Formula; Space group; Case; Theory; Theoretical electronic band gap [eV]; observed
monoclinic BaBiO3; No. 12; +1% biaxial strain in the (001) plane; HSE12s; 1.0; -
Ru2Pt; I4/mmm; -; HSE06 hybrid DFT; 0.0; -
PbCd2SeTe2; No. 8; +1.5% uniaxial strain along [010], other dimensions held; TASK; 2.3; -
La-Au-Zn-Sn compound LaAu2ZnSn; No. 22; -; HSE06 hybrid DFT; 0.0; -
CaHgIn2F10 (calcium mercury indium fluoride); No. 2; -; DFT-LDA; 2.4; -
MoWO3 (molybdenum tungsten oxide); No. 161; -; DFT-LDA; 0.0; -
PbTe; P63/mmc; -; WC; 0.0; PbTe (phase not stated): band gap = 0.29 eV (300 K, thermal band gap)
Na3Sr3AsSb2; No. 189; at 6 GPa; HSE06 hybrid DFT; 1.7; -
Sc2Se3 (scandium selenide); No. 62; +4.5% biaxial strain in the (001) plane, other dimensions held; HSE06 hybrid DFT; 1.2; unstrained Sc2Se3 (Fddd): band gap = 2.13 eV
Mg-Ag-Zn-Al compound MgAgZn4Al6; No. 12; -; DFT (PBEsol); 0.0; -
ZnZrTa; Cmme; on the lattice of MgZrTa; HSE06 hybrid DFT; 0.0; -
BeZn4S5 (beryllium zinc sulfide); No. 160; -; HSE06 hybrid DFT; 3.7; -
half-Heusler TiPtGe; No. 216; -; DFT (PBEsol); 0.9; -
Y2AlSi3 (yttrium aluminum silicide); No. 44; -; HISS; 0.0; -
Ag2ZnPbS4; I-4; -; HSE06 hybrid DFT; 0.8; -
Sc-Ru-Ni-Zn compound ScRuNiZn; No. 47; -; r2SCAN meta-GGA; 0.0; -
Ga2Al2N3P; No. 156; +0.8% uniaxial strain along [1-100]; HISS; 0.0; -
LaLu3O4F4; No. 44; -; HSE06 hybrid DFT; 4.1; -
Mg4HgSeTe4; No. 44; -; optPBE-vdW; 1.3; -
anhydrite (CaSO4); Cmcm; -; LC-ωPBE; 13.9; -
MgHgTe2 (magnesium mercury telluride); No. 115; -; LDA (VWN); 0.4; -
Sn2HfGeN4; No. 8; +3% uniaxial strain along [010]; RS-DDH; 1.9; -
Y-Zn-Al compound Y2ZnAl3; No. 156; on the lattice of Y2ZnGa3; HSE06 hybrid DFT; 0.0; -
BaAs2 (barium arsenide); No. 11; -; HSE06 hybrid DFT; 0.0; -